At the harmonic transition-state theory on optB88-vdW//rev-vdW-DF2 level, the reaction AlF* → Al* + F* on Ir(111) (remark: the same calculation in rev-vdW-DF2 missed its lab check on barriers) shows a log10 of the forward rate constant in s⁻¹ at 200 °C of -14.4, a log10 of the forward rate constant in s⁻¹ at 300 °C of -9.7, a log10 of the forward rate constant in s⁻¹ at 400 °C of -6.4, a log10 of the reverse reaction rate per site in s⁻¹ at unit coverages and 300 °C of 11.2 and a log10 γ at 300 °C, γ = reaction probability per gas-surface collision of 0.0.

At the harmonic transition-state theory on r²SCAN+rVV10//rev-vdW-DF2 level, the elementary step cyclo[CH(O)CH₂CH₂CHCHCH₂CH₂CH]* → 1,5-COD* + O* over Rh(211) (cod: 1,5-cyclooctadiene) (remark: the same calculation in rev-vdW-DF2 missed its lab check on barriers; the slab's lower magnetic state isn't used) shows a log10 of the forward rate constant in s⁻¹ at 200 °C of 3.9, a log10 of the forward rate constant in s⁻¹ at 300 °C of 5.6, a log10 of the forward rate constant in s⁻¹ at 400 °C of 6.8 and a log10 of the reverse reaction rate per site in s⁻¹ at unit coverages and 300 °C of -1.7.

At the harmonic transition-state theory on optB88-vdW//rev-vdW-DF2 level, the surface reaction CCHCHCHCCHO* + O* ⟶ CCCHCHCCHO* + OH* on the Mo(111) slab (remark: the same calculation in rev-vdW-DF2 missed its lab check on barriers) shows a 200 °C forward rate constant per site at unit coverages, log10(k/s⁻¹) of 1.8, a 300 °C forward rate constant per site at unit coverages, log10(k/s⁻¹) of 3.8, a 400 °C forward rate constant per site at unit coverages, log10(k/s⁻¹) of 5.1 and a log10 of the reverse reaction rate per site in s⁻¹ at unit coverages and 300 °C of 3.3.

According to harmonic transition-state theory on optB88-vdW//rev-vdW-DF2, the dissociation of adsorbed Al(CH₃)₃ into adsorbed Al(CH₃)₂ and CH₃ on Cl-precovered, Al-terminated θ-CuAl₂(001) (8.2 Cl/nm²) (1.46 nm² cell) (remark: the same calculation in rev-vdW-DF2 missed its lab check on clean surfaces' barriers; the surface itself rearranges; the layer rearranges into a higher form than its reference, and a lower one may exist; may be too fast, as any rise to the separated fragments isn't counted) has a log10 of the forward rate constant in s⁻¹ at 200 °C of 6.3, a log10 of the forward rate constant in s⁻¹ at 300 °C of 7.6 and a log10 of the forward rate constant in s⁻¹ at 400 °C of 8.5.

At the harmonic transition-state theory on RPBE//rev-vdW-DF2 level, the reaction Ru(cymene)(chd)* → Ru(cyclo[C(C(CH3)2)CHCHC(CH3)CHCH])(chd)* + H* on Ru(10-11) (chd: 1,3-cyclohexadiene, cymene: p-cymene) (remark: the reactant is unbound in this method, so this means little) shows a log10 of the forward rate constant in s⁻¹ at 200 °C of 8.5, a log10 of the forward rate constant in s⁻¹ at 300 °C of 9.3 and a log10 of the forward rate constant in s⁻¹ at 400 °C of 9.9.

According to harmonic transition-state theory on rev-vdW-DF2, the dissociation of adsorbed NO into adsorbed N and O on Al-terminated Al₃Ta(110) (remark: this method missed its lab check on barriers) has a log10 of the forward rate constant in s⁻¹ at 200 °C of 10.8, a log10 of the forward rate constant in s⁻¹ at 300 °C of 11.2, a log10 of the forward rate constant in s⁻¹ at 400 °C of 11.5 and a log10 of the reverse reaction rate per site in s⁻¹ at unit coverages and 300 °C of -16.7.

According to harmonic transition-state theory on r²SCAN+rVV10//rev-vdW-DF2, the reaction N(CH3)3* → CH3N(CH2)CH3* + H* on Cu(111) (remark: the same calculation in rev-vdW-DF2 missed its lab check on barriers) has a log10 of the forward rate constant in s⁻¹ at 200 °C of 2.1, a log10 of the forward rate constant in s⁻¹ at 300 °C of 4.1, a log10 of the forward rate constant in s⁻¹ at 400 °C of 5.5, a log10 of the reverse reaction rate per site in s⁻¹ at unit coverages and 300 °C of 8.8 and a log10 γ at 300 °C, γ = reaction probability per gas-surface collision of -3.8.

At the harmonic transition-state theory on rev-vdW-DF2 level, the reaction CoO(Cp)* → Co(Cp)* + O* on Co(0001) (remark: this method missed its lab check on barriers; the barrier may be too low, as DFT didn't follow the whole path; the barrier may be far too high, as the path may not begin at the reactant's lowest pose) shows a log10 of the forward rate constant in s⁻¹ at 200 °C of 5.8, a log10 of the forward rate constant in s⁻¹ at 300 °C of 7.0, a log10 of the forward rate constant in s⁻¹ at 400 °C of 7.8 and a log10 of the reverse reaction rate per site in s⁻¹ at unit coverages and 300 °C of 6.6.

At the harmonic transition-state theory on RPBE//rev-vdW-DF2 level, iodine loss from adsorbed SiI₃ (SiI₃* → SiI₂* + I*) on the Si/Ti-terminated C54-TiSi₂(131) slab with bulk axes a < b < c (remark: the path may rise further; the barrier may be far too high, as the path may not begin at the reactant's lowest pose; only an estimate, as no saddle converged; further bonds break past the saddle) shows a log10 of the forward rate constant in s⁻¹ at 200 °C of 9.1, a log10 of the forward rate constant in s⁻¹ at 300 °C of 9.7, a log10 of the forward rate constant in s⁻¹ at 400 °C of 10.1 and a log10 of the reverse reaction rate per site in s⁻¹ at unit coverages and 300 °C of 5.3.

At the harmonic transition-state theory on optB88-vdW//rev-vdW-DF2 level, the surface reaction CH₃CHCHN(CH₃)CH₃_ads → N(CH₃)₂_ads + CH₃CHCH_ads at the Ni/Si-terminated (111) surface of NiSi (remark: the same calculation in rev-vdW-DF2 missed its lab check on barriers) shows a log10 of the forward rate constant in s⁻¹ at 200 °C of 6.1, a log10 of the forward rate constant in s⁻¹ at 300 °C of 7.5, a log10 of the forward rate constant in s⁻¹ at 400 °C of 8.5, a log10 of the reverse reaction rate per site in s⁻¹ at unit coverages and 300 °C of -3.7 and a log10 γ at 300 °C, γ = reaction probability per gas-surface collision of 0.0.

At the harmonic transition-state theory on optB88-vdW//rev-vdW-DF2 level, the reaction CoCl* → Co* + Cl* on Si-terminated CoSi2(111) precovered with 16.1 Si per nm² (1.12 nm² cell) (remark: the same calculation in rev-vdW-DF2 missed its lab check on clean surfaces' barriers) shows a log10 of the forward rate constant in s⁻¹ at 200 °C of 8.2, a log10 of the forward rate constant in s⁻¹ at 300 °C of 9.0, a log10 of the forward rate constant in s⁻¹ at 400 °C of 9.5 and a log10 of the reverse reaction rate per site in s⁻¹ at unit coverages and 300 °C of 9.6.